Formula; System; Functional; Remark; log10(θ) at adsorption-desorption equilibrium for the intact molecule, 250 °C, reactions ignored
amorphous SiO2 with 4.1 OH per nm²; "(cyclopentadienyl)tris(dimethylamido)hafnium adsorbed on a full inhibitor layer of HCOOH (bound by HCOOH + OH* → CHO2* + H2O; 4.1 per nm²), 1.45 nm² cell, gas at 10 Pa"; transition-state theory on ωB97M-V//r2SCAN+rVV10; "not checked against measurements; one patch of a glass that a learned potential made; the slab has a lower form; with estimated vibrations"; -9.2